Computed values

amorphous Si3N4 with 4.3 NH2 and 4.3 NH per nm², Mo(CO)6 adsorbed on a full inhibitor layer of acetic acid (bound by AcOH + NH2* → C2H3O2* + NH3; 4.3 per nm²), less one molecule per cell,, 1.16 nm² cell by transition-state theory on optB88-vdW//r2SCAN+rVV10 (remark: not checked against measurements; one patch of a glass that a learned potential made; the slab has a lower form; with estimated vibrations) => Arrhenius desorption activation energy of the intact molecule at 250 °C 0.65 eV, log10 of the rate coefficient for molecular desorption in s⁻¹ at 150 °C 8.6, log10 of the rate coefficient for molecular desorption in s⁻¹ at 250 °C 10.1, log10 of the rate coefficient for molecular desorption in s⁻¹ at 350 °C 11.1